Computed values

## P_i in amorphous W₆₄B₂₀N₁₆, seeded in the largest open-volume sites and relaxed, site-averaged
DFT-r2SCAN results
remark: a learned potential made the glass
Bader charge of P at its equilibrium site: -0.92 e
volume of the Bader basin of P at its resting site: 14.7 Å^3
atomic magnetic moment of P at a local energy minimum: 0 Bohr magnetons
relaxed NN distance around P: 2.14 Å

## monoclinic (P21/c) Hf0.5Zr0.5O2 with Ga on 12.5% of the cation sites and compensating vacancies on 3.12% of the O sites, clamped to the polar phase's (001) plane at 0% biaxial strain, in its own lowest orientation, one quasi-random Hf14Zr14Ga4O62 cell
HSE06 on r²SCAN+rVV10 geometries results
remark: not checked against measurements
HOMO energy relative to the polar Pca2_1 film, anion-aligned: -0.03 eV
CBM position referenced to the CBM of the polar Pca21 film, using anion alignment: -0.14 eV

## SiO₂/Si₃N₄ stack, N atom (bonded to 3 Si at 1.73 to 1.79 Å; 2.5 Å from the defect's centre; 3.2 Å into the amorphous Si3N4 from the interface) at interstitial O (charge -2; 2.6 Å into the amorphous Si3N4 from the interface) in a stack
PBEsol ΔSCF on HSE06 geometries results
remark: atoms' shifts narrowly missed their lab check; one small model of the interface
N 1s core-level shift (CLS) referenced to the same atom in the defect-free cell: -1.94 eV
initial-state N 1s binding energy shift relative to the same atom in the defect-free structure: -2.21 eV
final-state term of ΔEB(N 1s) relative to the same atom in the defect-free model: 0.27 eV

## GaN(0001) surface with Cl at three-quarter coverage with respect to the top Ga layer, one impact of a neutral 35 eV Ar atom, θi = 0°, aim point 0.1 Å off the centre of the largest gap between the top atoms, impact parameters 0.89 Å to Ga (0.1 Å below the top) and 0.96 Å to N (0.7 Å below the top), T = 0 K, depth zero at the host's topmost atom and positive inward
r²SCAN molecular dynamics results
remark: one trajectory, not a mean
shortest projectile–atom distance in the 1 fs snapshot: 3.68 Å
shortest projectile–atom distance in the 6 fs snapshot: 3.18 Å
shortest projectile–atom distance in the 11 fs snapshot: 2.74 Å
shortest projectile–atom distance in the 16.1 fs snapshot: 2.41 Å
shortest projectile–atom distance in the 21.5 fs snapshot: 2.26 Å
shortest projectile–atom distance in the 27 fs snapshot: 1.92 Å

## the reaction CH2CH2CO* + O* → CHCH2CO* + OH* on Ir(100)
RPBE//rev-vdW-DF2 results
ΔE‡ from the separately adsorbed reactants: 1.17 eV

## amorphous mixed oxide of indium, gallium and zinc in the atomic proportions 1:3:6, In atom (neighbours O at 2.05, 2.07, 2.16 and 2.18 Å; nearest metal Zn at 3.04 Å; 3.99 Å from the defect) at an O vacancy holding one H (charge 0; as H on metal; the missing O was bonded to 2 Ga and 2 Zn; nearest metals Ga at 1.8 Å, Ga at 2.1 Å, Zn at 2.5 Å, Zn at 2.9 Å and Zn at 2.9 Å)
HSE06 on r²SCAN geometries results
remark: a learned potential made the glass; this form is never the stable one in HSE06
site-projected s spin magnetisation (PAW sphere): 0.018 electrons
atomic p spin population (PAW sphere): 0.021 electrons
nd↑ − nd↓ in the atom's PAW sphere: 0.012 electrons

## diamond-cubic Ge (Fd-3m), C on Ge's site next to Sb on Ge's site, at the measured lattice, charge +1, C3v symmetry, local vibrational mode: the 2nd highest of 2
DFT-PBEsol results
harmonic mode frequency ω (64-site supercell, Brillouin zone sampled at one point): 466 cm^-1

## F-43m ZnTe with [P_Te] = 1.1×10²¹ cm⁻³ (6.25% of Te sites), periodically repeated neutral impurity, at the pure host's r2SCAN+rVV10 lattice constants, SOC not included
DFT-r2SCAN results
remark: not checked against measurements
EV − EF (undoped host with the same number of holes in jellium): 0.250 eV

## otherwise clean Si(001)-2×1, band of the Si-H stretch of SiH bonded to two Ge and Si (one mode per cell) at the reacting site after the step SiH2* → SiH* + H* (bridging neighbouring atoms of two dimers in one row (Ge and Ge)), 2.4 nm² cell
r²SCAN+rVV10 results
remark: not checked against measurements; the product may have lower forms
infrared intensity I⊥ (per cell, field perpendicular to the surface plane): 2.9 km/mol

## C interstitial near the polar-face interfaces of SiO₂ on 4H-SiC, model 3, d = 5.4 Å into 4H-SiC, interface 2, 4H-SiC (0001̄) (C face)/SiO₂, q = +2: bonded to 1 C + 2 Si, q = -2: bonded to 4 Si
TASK results
remark: one site in one model; shallow levels aren't counted; the defect moves or rebonds away from this site; its depth differs with its charge
stable charge state in the p-type limit (EF at the top of the 4H-SiC valence band): 2 e
q(EF = EC), 4H-SiC: -2 e

## OH-terminated amorphous SiO₂ (4.1 OH/nm²), reaction O-H* + O-AlBr2* → (O)2AlBr* + HBr (later ligand exchange; following O-H* + AlBr3 → O-AlBr2* + HBr; the grafted Al is bonded to one O and one OH of the surface), cell cross-section 1.45 nm² parallel to the surface
r²SCAN+rVV10 results
remark: not checked against measurements; one patch of a glass that a learned potential made; other bonds change too
energy of reaction to the separated products: 1.85 eV
E_rxn, adsorbed final state, no desorption: 0.97 eV
E_des (product): 0.89 eV

## adsorbate-free W(110), surface W atom (bonded to 10 W, and to O of the adsorbate; 0.2 Å above the adsorbate-free surface's top heavy atom) beside intact adsorbed benzaldehyde, surface coverage 0.88 nm⁻²
r²SCAN ΔSCF on r²SCAN+rVV10 geometries results
remark: its lab check passed, but had no case like this
W 4f7/2 binding energy (referenced to the Fermi level, calibrated to one measured line): 31.70 eV
EB(W 4f7/2) − EB(substrate W 4f7/2): 0.31 eV
initial-state component of the W 4f7/2 binding energy shift with respect to the substrate line: 0.47 eV
relaxation contribution to the W 4f7/2 chemical shift with respect to the substrate peak: -0.16 eV

## reactant complex of the gas-phase protolysis MoH2(EtCp)2 + HCl → MoH2(EtCp)Cl + EtCpH, singlet; EtCpH: 1-ethylcyclopentadiene
ωB97M-V//ωB97X-D3(BJ) results
remark: not checked against measurements
relative enthalpy at 298 K (vs. separated reactants): -35.1 kJ mol⁻¹

## amorphous ternary oxide containing gallium and zinc in a mole ratio of 1 to 2, Zn atom (bonded to 4 O; 3.85 Å from the defect) at an O vacancy holding two H (charge 0; as two H on metals; the missing O was bonded to 2 Ga and 1 Zn; nearest metals Zn at 1.7 Å, Ga at 2.3 Å, Ga at 2.3 Å, Zn at 3.4 Å and Ga at 3.4 Å)
LAK on r²SCAN geometries results
remark: such values missed their lab check; a learned potential made the glass
C_Q (e²qQ/h) of ⁶⁷Zn: 29.3 MHz

## β-Si3N4(0001) with 6.0 NH2 and 6.0 NH per nm², band of the antisymmetric Mo-C stretch of C bonded to Mo and O (3 modes per cell) at the reacting site after the step Mo(CO)6 → Mo(CO)5* + CO, 1.5 nm² cell
r²SCAN+rVV10 results
remark: the product may have lower forms
mean bond distance of the stretching bonds: 2.041 Å
longitudinal interatomic force constant (Cartesian IFC) of the bond: 4.3 eV/Å²

## (001)-oriented SrTiO₃/CaTiO₃ perovskite superlattice, 1+3 cation planes per period, relaxed, Pmc21 (#26), axes of the pseudocubic cell with a ≤ b
DFT-PBEsol results
remark: the same calculation in PBEsol on the r2SCAN+rVV10 structure missed its lab check
ε∞,aa: 6.19
clamped-ion permittivity along the b axis: 6.19
optical dielectric constant along the c axis: 6.23